Calculated properties

compound; case; functional; remark; result
m-HfO2(010) sandwiched by Mo(110) electrodes; "O atom (bonded to 1 Al at 1.93 Å, 2 Hf at 2.10 to 2.16 Å and 1 Mo at 2.33 Å; bonded to the added Al; 1.6 Å into the monoclinic HfO2(010) from the electrode's outer plane) at Al on Mo's site (in the electrode's outer plane) in a stack"; r2SCAN ΔSCF; "atoms' shifts narrowly missed their lab check; one small model of the interface; the oxide's binding energies are probably too high"; Fermi-level-referenced O 1s binding energy (calibrated with one measured line) 530.96 eV
bare (100) face of MgO; "O atom (in C5HF6O2; bonded to C, and to Mg of the surface; accepting an H bond from O; one of 2 alike) of reacted hexafluoroacetylacetone (enol) (split into C5HF6O2 (on Mg) and H (on O)), surface coverage 0.71 nm⁻²"; PBEsol ΔSCF on r2SCAN+rVV10 geometries; "its lab check passed, but had no case like this; other products may be lower; less sure, as electrons probably drifted into a level that the hole pulls down"; "O 1s core-level binding energy (CLBE, from the surface's pre-adsorption vacuum level, aligned to one measured peak) 536.42 eV; O 1s core-level shift with respect to the substrate line 2.38 eV"
monoclinic HfO2 with a fluorinated (001) face carrying bridging fluorine at an areal density of 7.6 nm⁻²; O atom (bonded to N, and to Hf of the surface) of intact adsorbed N2O, surface coverage 0.95 nm⁻²; r2SCAN ΔSCF on r2SCAN+rVV10 geometries; "its lab check passed, but had no case like this; one of several forms of this termination; the surface is metastable, as it has a lower form"; "O 1s core-level binding energy (CLBE, from the surface's pre-adsorption vacuum level, aligned to one measured peak) 541.57 eV; O 1s core-level shift with respect to the substrate line 5.13 eV; initial-state O 1s chemical shift referenced to the substrate signal 3.23 eV; O 1s XPS shift due to final-state effects, measured from the substrate's own peak 1.90 eV"
wurtzite ZnO(10-10) hydroxylated to 3.0 terminal and 3.0 bridging OH plus 3.0 adsorbed H2O per nm²; "O atom (in CHO2; bonded to C; accepting 2 H bonds from O) of reacted HCOOH (split into CHO2 (on Zn) and H (on O)), surface coverage 0.75 nm⁻²"; r2SCAN ΔSCF on r2SCAN+rVV10 geometries; other products may be lower; "O 1s core-level binding energy (CLBE, from the surface's pre-adsorption vacuum level, aligned to one measured peak) 536.63 eV; O 1s core-level shift with respect to the substrate line 1.67 eV; initial-state O 1s chemical shift referenced to the substrate signal 0.25 eV; O 1s XPS shift due to final-state effects, measured from the substrate's own peak 1.42 eV"
hydroxylated monoclinic ZrO2(-111), with 4.5 bridging OH per nm²; "surface O atom (bonded to H and Zr; 0.8 Å above the adsorbate-free surface's top heavy atom) beside intact adsorbed Ti(NMe2)4, coverage 0.75 per nm²"; HSE06 ΔSCF on r2SCAN+rVV10 geometries; "its lab check passed, but had no case like this; a bond of the surface opens"; "O 1s core-level binding energy (CLBE, from the surface's pre-adsorption vacuum level, aligned to one measured peak) 534.99 eV; O 1s core-level shift with respect to the substrate line 0.36 eV"
bare (10-10) face of AlN; "O atom (bonded to H and C; donating an H bond to N) of intact adsorbed hexafluoroacetylacetone (enol), surface coverage 1.08 nm⁻²"; HSE06 ΔSCF on r2SCAN+rVV10 geometries; "its lab check passed, but had no case like this; at best metastable, as a reacted form is lower"; O 1s core-level binding energy (CLBE, from the surface's pre-adsorption vacuum level, aligned to one measured peak) 537.14 eV
α-cristobalite SiO2(101) with 4.9 single silanols per nm²; "surface O atom (bonded to Si, and to V of the adsorbate; 0.1 Å above the adsorbate-free surface's top heavy atom) beside the adsorbed product of the step O-VOCl2* + NH3 → O-VOCl(NH2)* + HCl (earlier: VOCl3 binds at O-H and loses Cl as HCl), coverage 0.61 per nm²"; HSE06 ΔSCF on r2SCAN+rVV10 geometries; "its lab check passed, but had no case like this; the product may have lower forms"; "O 1s core-level binding energy (CLBE, from the surface's pre-adsorption vacuum level, aligned to one measured peak) 537.52 eV; O 1s core-level shift with respect to the substrate line -0.43 eV"
hydroxyl-terminated hexagonal La2O3(0001) with a surface OH density of 10.0 nm⁻²; "surface O atom (bonded to 3 La, and to Al of the adsorbate; 0.3 Å below the adsorbate-free surface's top heavy atom) beside the adsorbed product of the step O-H* + AlMe3 → O-AlMe2* + CH4, surface coverage 0.83 nm⁻²"; HSE06 ΔSCF on r2SCAN+rVV10 geometries; "its lab check passed, but had no case like this; one of several forms of this termination; the surface is metastable, as it has a lower form; the product may have lower forms; a little less sure, as it converged slowly"; O 1s core-level binding energy (CLBE, from the surface's pre-adsorption vacuum level, aligned to one measured peak) 532.50 eV
bare zinc-blende ZnS(110); "O atom (bonded to C, and to Zn of the surface; accepting an H bond from O) of intact adsorbed acetylacetone (enol), surface coverage 0.82 nm⁻²"; PBEsol ΔSCF on r2SCAN+rVV10 geometries; "its lab check passed, but had no case like this; less sure, as electrons probably drifted into a level that the hole pulls down"; O 1s core-level binding energy (CLBE, from the surface's pre-adsorption vacuum level, aligned to one measured peak) 537.74 eV
F-covered anatase TiO2(101) surface with 5.2 nm⁻² terminal and 5.2 nm⁻² bridging F; "surface O atom (bonded to 2 Ti; 3.5 Å below the adsorbate-free surface's top heavy atom) beside intact adsorbed acetylacetone (enol), surface coverage 0.86 nm⁻²"; PBEsol ΔSCF on r2SCAN+rVV10 geometries; "its lab check passed, but had no case like this; a bond of the surface opens"; "O 1s core-level binding energy (CLBE, from the surface's pre-adsorption vacuum level, aligned to one measured peak) 536.95 eV; O 1s core-level shift with respect to the substrate line -0.31 eV"
clean (110) surface of molybdenum; O atom (bonded to C, and to Mo of the surface) of intact adsorbed Cr(CO)6, surface coverage 0.89 nm⁻²; r2SCAN ΔSCF on r2SCAN+rVV10 geometries; its lab check passed, but had no case like this; O 1s BE (vs. EF, one-point calibration to experiment) 530.53 eV
hydroxyl-covered α-Al2O3(0001) bearing 5.1 bridging and 5.1 terminal OH per nm²; "surface O atom (bonded to 2 H and Al; donating an H bond to Cl; level with the adsorbate-free surface's top heavy atom; one of 2 alike) beside reacted HCl (split into Cl (with no bond to the surface) and H (on O)), surface coverage 0.73 nm⁻²"; HSE06 ΔSCF on r2SCAN+rVV10 geometries; "its lab check passed, but had no case like this; other products may be lower"; "O 1s core-level binding energy (CLBE, from the surface's pre-adsorption vacuum level, aligned to one measured peak) 540.50 eV; O 1s core-level shift with respect to the substrate line 4.02 eV"
clean (111) surface of copper; O atom (bonded to 3 Cu of the surface) of the adsorbed product of the step MoO2Cl2 → MoOCl2* + O*, surface coverage 1.14 nm⁻²; RPBE ΔSCF on r2SCAN+rVV10 geometries; "its lab check passed, but had no case like this; not fully relaxed in its magnetic state; the product may have lower forms"; O 1s BE (vs. EF, one-point calibration to experiment) 528.84 eV
adsorbate-free β-Ga2O3(010); "surface O atom (bonded to H and 2 Ga; 0.1 Å below the adsorbate-free surface's top heavy atom) beside reacted AsH3 (split into AsH2 (on Ga) and H (on O)), surface coverage 0.73 nm⁻²"; HSE06 ΔSCF on r2SCAN+rVV10 geometries; "its lab check passed, but had no case like this; the surface is metastable, as it has a lower form; other products may be lower"; "O 1s core-level binding energy (CLBE, from the surface's pre-adsorption vacuum level, aligned to one measured peak) 538.48 eV; O 1s core-level shift with respect to the substrate line 2.18 eV"
clean (111) surface of palladium; "O atom (bonded to C; O-C 1.14 Å; one of 3 alike) of intact adsorbed Mo(CO)6, surface coverage 0.95 nm⁻²"; PBEsol ΔSCF on r2SCAN+rVV10 geometries; "its lab check passed, but had no case like this; at best metastable, as a reacted form is lower; a charge-transfer final state, so the main line may lie higher"; O 1s BE (vs. EF, one-point calibration to experiment) 532.39 eV
bare (10-10) face of GaN; "O atom (bonded to H and C; donating an H bond to N) of intact adsorbed HCOOH, surface coverage 1.01 nm⁻²"; r2SCAN ΔSCF on r2SCAN+rVV10 geometries; "its lab check passed, but had no case like this; at best metastable, as a reacted form is lower"; O 1s core-level binding energy (CLBE, from the surface's pre-adsorption vacuum level, aligned to one measured peak) 536.87 eV